{"compound": "beryllium mercury zinc selenide Be₂HgZnSe₄", "space_group": "Cm", "system": "(010) slab, 9.7-Å-thick slab", "method": "PBEsol", "calculated electronic band gap [eV]": 1.67}
{"compound": "In₆P₂As₃Sb", "space_group": "P2/m", "system": "neutral P vacancy, supercell size: 24 atoms, reference: pure elements", "method": "WC", "remark": "doubtful: it includes the strain energy of another functional's geometry", "E_form [eV]": 0.14}